We ran optB88-vdW//r²SCAN+rVV10 on the reaction [C7H18NO2Si]* + Ru(tmm)(CO)3 → [C7H18NO2Si]Ru(tmm)(CO)2* + CO (Ru(tmm)(CO)3 = tricarbonyl(trimethylenemethane)ruthenium) at a full inhibitor layer of (3-aminopropyl)triethoxysilane (bound by APTES + H* → SiC7H18NO2* + C2H6O; 0.7 per nm²) on methylated amorphous SiO2 (a model of SiOCH), with 2.8 Si-CH3 and 1.4 OH per nm² (1.45 nm² cell) (remark: not checked against measurements; an unconfirmed saddle; one patch of a glass that a learned potential made; the slab may have a lower form) and found that its transition-state energy (relative to the separated reactants) is 0.94 eV and its activation barrier (from the adsorbed state) is 1.82 eV.
When the reaction C4H9S* + H* → BuSH at a full inhibitor layer of butanethiol (bound by BuSH + NH2* → C4H9S* + NH3; 3.8 per nm²) on aminated m-HfO2(001) with 3.8 bridging NH2/nm² and 3.8 bridging OH/nm² (A = 1.06 nm² per cell) is calculated with transition-state theory on r²SCAN+rVV10 (remark: this method missed its lab check on layers' densities and losses; the slab has a lower form), the Arrhenius activation energy of desorption of the gaseous product (250 °C) is 1.14 eV, the log10 of the prefactor of desorption of the gaseous product in s⁻¹ (250 °C) is 17.9 and the log10 of the rate constant of desorption of the gaseous product in s⁻¹ (250 °C) is 6.9.
We ran transition-state theory on optB88-vdW//r²SCAN+rVV10 on dicarbonyl(cyclopentadienyl)cobalt adsorbed on bare Cu(111) slab (A = 0.88 nm² per cell) (remark: not checked against measurements; a structure isn't fully relaxed) and found that its Arrhenius activation energy of molecular desorption (250 °C) is 0.89 eV, its log10 of the rate constant of molecular desorption in s⁻¹ (150 °C) is 7.1, its log10 of the rate constant of molecular desorption in s⁻¹ (250 °C) is 9.1, its log10 of the rate constant of molecular desorption in s⁻¹ (350 °C) is 10.5 and its log10 of the rate constant of molecular desorption in s⁻¹ (450 °C) is 11.4.
We ran ωB97M-V//r²SCAN+rVV10 on the reaction Si-H* + Hf(NMe2)4 → Si-NMe2* + HfH(NMe2)3 (Hf(NMe2)4 = tetrakis(dimethylamido)hafnium) on β-Si3N4(0001) with 6.0 Si-H and 6.0 NH per nm² (1.50 nm² cell) (remark: not checked against measurements) and found that its reaction energy (from the separated reactants to the adsorbed products) is -0.29 eV, its reaction energy (from the separated reactants to the separated products) is 0.14 eV and its desorption energy of the gaseous product is 0.43 eV.
When H2 adsorbed on a full inhibitor layer of butanal (bound by butanal → C4H7O* + ½ H2; 5.6 per nm²) on bare TiN(100) (1.78 nm² cell) is calculated with rev-vdW-DF2//r²SCAN+rVV10 (remark: r2SCAN+rVV10 missed its lab check on layers' densities and losses), the molecular adsorption energy (negative if bound) is -0.05 eV.
When MoCl5 adsorbed on a full inhibitor layer of butylphosphonic acid (bound by BuPO3H2 → PC4H10O3* + ½ H2; 4.8 per nm²), less one molecule per cell, on bare Pt(111) slab (A = 1.67 nm² per cell) is calculated with rev-vdW-DF2//r²SCAN+rVV10 (remark: not checked against measurements; the reference layer relaxed to a lower form), the molecular adsorption energy (negative if bound) is -1.32 eV.
When MoO2Cl2 adsorbed on a full inhibitor layer of trimethoxy(phenyl)silane (bound by SiPh(OMe)3 + H* → SiC8H11O2* + CH4O; 1.8 per nm²) on non-crystalline Al2O3 with 7.2 surface OH groups per square nanometer (in-plane cell area 1.11 nm², pressure of the gas 10 Pa) is calculated with transition-state theory on rev-vdW-DF2//r²SCAN+rVV10 (remark: not checked against measurements; one patch of a glass that a learned potential made; the slab has a lower form; with estimated vibrations), the log10 of the equilibrium fractional coverage by the intact molecule, ignoring reactions (400 °C) is -10.7.
When the reaction C4H10N* + H2O → BuNH2 + OH* at a full inhibitor layer of butylamine (bound by BuNH2 → C4H10N* + ½ H2; 6.1 per nm²) on bare W(110) (1.48 nm² cell) is calculated with RPBE//r²SCAN+rVV10 (remark: r2SCAN+rVV10 missed its lab check on layers' densities and losses), the activation barrier (from the adsorbed state) is 1.22 eV, the transition-state energy (relative to the separated reactants) is 1.22 eV and the reaction energy (from the separated reactants to the separated products) is -1.36 eV.
When H2 adsorbed on hydroxylated monoclinic ZrO2(-111), with 4.5 bridging OH per nm², carrying the product of O-H* + Ru(dmpd)2 → O-Ru(dmpd)* + Hdmpd (1.33 nm² cell, gas at 10 Pa) is calculated with transition-state theory on r²SCAN+rVV10 (remark: not checked against measurements; includes a rearrangement of the surface; the precursor's own reaction is doubtful), the log10 of the equilibrium fractional coverage by the intact molecule, ignoring reactions (250 °C) is -6.9.
We ran transition-state theory on optB88-vdW//r²SCAN+rVV10 on the reaction [C6H5N]H* + MoO2Cl2 → [C6H5N]MoOCl2(OH)* at a full inhibitor layer of aniline (bound by aniline + OH* → C6H6N* + H2O; 3.6 per nm²) on wz-CoO(0001) with 5.7 bridging OH nm⁻², as a model of the native oxide on cobalt (in-plane cell area 1.40 nm², pressure of the gas 10 Pa) (remark: not checked against measurements; an unconfirmed saddle; its electronic state is in doubt; other bonds change too; the product can fall back, so it assumes a further step that takes 1 s; this method nearly closes the oxide's gap; with estimated vibrations) and found that its log10 of the net rate per site in s⁻¹, ignoring competing reactions (250 °C) is -9.6, its log10 of the net rate per site in s⁻¹, ignoring competing reactions (400 °C) is -6.3 and its log10 of the net rate per site in s⁻¹, ignoring competing reactions (550 °C) is -6.1.
When Mo(CO)6 adsorbed on a full inhibitor layer of diethyl sulfide (bound by Et2S → C2H5S* + C2H5*; 2.6 per nm²), less one molecule per cell, on bare Mo(110) slab (A = 1.54 nm² per cell) is calculated with rev-vdW-DF2//r²SCAN+rVV10 (remark: not checked against measurements; the adsorbed molecule has taken so much charge that it has all but reacted; the inhibitors move aside, over an unknown barrier; the reference layer relaxed to a lower form), the molecular adsorption energy (negative if bound) is -3.54 eV.
We ran r²SCAN+rVV10 on methoxo(methyl)bis(methylcyclopentadienyl)hafnium adsorbed on Si(100)-(2×1) surface with one OH and one H per dimer and all OH groups aligned on one side of the row (A = 1.18 nm² per cell) and found that its shortest distance from the molecule's O to the surface's H is 1.74 Å and its elongation of the molecule's most stretched Hf-O bond on adsorption is 4 %.
We ran rev-vdW-DF2//r²SCAN+rVV10 on the reaction MoCl5 → MoCl4* + Cl* at a full inhibitor layer of butanal (bound by butanal → C4H7O* + ½ H2; 6.1 per nm²) on bare Co(0001) (1.47 nm² cell) (remark: not checked against measurements; an unconfirmed saddle; the inhibitors move aside, over an unknown barrier) and found that its transition-state energy (relative to the separated reactants) is 1.46 eV.
We ran transition-state theory on r²SCAN+rVV10 on the reaction C2H5S* → C2H5* + S* at a full inhibitor layer of ethanethiol (bound by EtSH → C2H5S* + ½ H2; 6.3 per nm²) on bare Ru(0001) slab (A = 1.57 nm² per cell) (remark: this method missed its lab check on layers' densities and losses; the loss may only thin the layer; the product can fall back, so it assumes a further step that takes 1 s; the products may lie far above their lowest places; with estimated vibrations) and found that its log10 of the net rate per site in s⁻¹, ignoring competing reactions (150 °C) is 0.6, its log10 of the net rate per site in s⁻¹, ignoring competing reactions (250 °C) is 0.4, its log10 of the net rate per site in s⁻¹, ignoring competing reactions (350 °C) is 0.3 and its log10 of the net rate per site in s⁻¹, ignoring competing reactions (450 °C) is 0.2.
We ran r²SCAN+rVV10 on the reaction Mo(C6H6)2 → C12H11Mo* + H* (by C-H scission, and then H2O leaves to the gas, taking the surface's OH with it) on amorphous MoO3, OH coverage 4.1 nm⁻² (native MoOx model) (A = 1.46 nm² per cell) (remark: this method missed its lab check on barriers; a higher saddle may lie on the way; a lower path may exist; a structure isn't fully relaxed; its electronic state is in doubt; one patch of a glass that a learned potential made; other bonds change too; the path was followed in a higher electronic state) and found that its activation barrier (from the adsorbed state) is 1.05 eV and its transition-state energy (relative to the separated reactants) is -1.42 eV.
When the reaction MoO2Cl2 → MoO2Cl* + Cl* (opening one of the surface's Si-Ge bonds) on Si-OH/Ge-H-terminated Si0.5Ge0.5(100), every dimer having OH on its Si and H on its Ge, on alternate sides of the row (in-plane cell area 1.22 nm², pressure of the gas 10 Pa) is calculated with transition-state theory on r²SCAN+rVV10 (remark: this method missed its lab check on sticking probabilities; a lower, reacted state exists; a structure isn't fully relaxed; its electronic state is in doubt; one random arrangement of the alloy; other bonds change too; the product can fall back, so it assumes a further step that takes 1 s; with estimated vibrations), the log10 of the net rate per site in s⁻¹, ignoring competing reactions (150 °C) is -3.7, the log10 of the net rate per site in s⁻¹, ignoring competing reactions (250 °C) is -5.7, the log10 of the net rate per site in s⁻¹, ignoring competing reactions (350 °C) is -7.0 and the log10 of the net rate per site in s⁻¹, ignoring competing reactions (450 °C) is -8.0.